First-principles data

At the PBE+U level, Ag₂Ni₂F₇ (space group No. 12) shows a total magnetic moment per atom of 0.18 μB/atom.